Calculated properties

According to LDA, Ba2IrCuAl4 (space group Amm2) has an electronic density of states near the Fermi level (within about 0.2 eV) of 0.557 states/eV per atom.